crystal & case & theory & remark & thermodynamic charge-state transition energy (+2/+1) measured from the valence band top of 4H-SiC [eV] & thermodynamic charge-state transition energy (+2/0) measured from the valence band top of 4H-SiC [eV] & thermodynamic charge-state transition energy (+1/0) measured from the valence band top of 4H-SiC [eV] \\
\hline
near-interface C interstitial in nitrided SiO2/4H-SiC on the polar faces & 0.6 Å into the amorphous SiO2 from interface 2, the C face, (000-1), of 4H-SiC against nitrided SiO2, bonded to 1 C + 1 O at charge +2, bonded to 1 C + 1 O + 1 Si at charge -2 & DFT (r2SCAN) & one site in one model; one charge is only metastable; includes a wider rearrangement of the stack; the same calculation in HSE06 missed its lab check & -0.14 & -0.08 & -0.03 \\